PET-MAD-S 1.6 (machine-learned potential) run on Zn2Sn2As3Sb in C2 finished: shear modulus (Hill average) = 30.26 GPa, Young's modulus (Hill average) = 76.60 GPa, Poisson's ratio (Hill average) = 0.266, longitudinal speed of sound in a polycrystal = 4.134 km/s, transverse speed of sound in a polycrystal = 2.335 km/s, elastic Debye temperature = 258.6 K
PBEsol run on GaAl2N3 in Imm2, under biaxial strain of -1% in the (001) plane finished: volume = 11 Å³/atom
HSE06 run on Mo3SSe3Te2 in P3m1, on the lattice of Zr3SSe3Te2 finished: largest spin moment on one atom = 2.181 μB
PBEsol run on KAsF6 in R-3, -3% strain applied along the [0001] axis finished: static dielectric constant = 7
DD-r²SCANH run on BeMgZn2S4 in P-42m finished: calculated smallest direct gap = 4.867 eV
r2SCAN run on ordered GaP0.5Sb0.5 in R3m, +1.2% strain applied along the [0001] axis finished: lattice constant a = 4.088 Å, lattice constant c = 20.39 Å, density = 4.930 g/cm³, mean distance to the nearest neighbour = 2.447 Å, shortest distance from Sb to its first shell of neighbours = 2.574 Å, longest distance from Sb to its first shell of neighbours = 2.671 Å
SevenNet-l3i5 (machine-learned potential) run on FeN2 in Pnnm finished: volume = 8 Å³/atom
r2SCAN run on TaPt in P4/mmm finished: lattice constant a = 2.802 Å, lattice constant c = 4.104 Å, density = 19.37 g/cm³, mean distance to the nearest neighbour = 2.802 Å, shortest distance from Pt to another atom = 2.802 Å
PBEsol+SOC run on Mn3MoRu2 in P4/mmm (remark: doubtful) finished: density of states within about 0.2 eV of the Fermi level = 0.976 states/eV per atom, largest spin moment on one atom = 2.896 μB, largest orbital moment on one atom, in size = 0.039 μB
LDA run on open-framework Si (Si24), -0.8% strain applied along the [010] axis finished: energy relative to the unstrained cell = 0.770 meV/atom, uniaxial stress, positive in tension = -1.456 GPa
PBEsol run on hexagonal close-packed Al, uniaxially strained by +1.6% along [0001], zero transverse strain finished: lowest optical phonon at the zone centre (negative if imaginary) = 137.0 cm⁻¹
PBEsol run on NaTlCdSe2 in C2/m, fixed NaTlCdTe2 cell (remark: doubtful) finished: mean electronic relative permittivity = 6.778, long-wavelength refractive index (mean over directions) = 2.603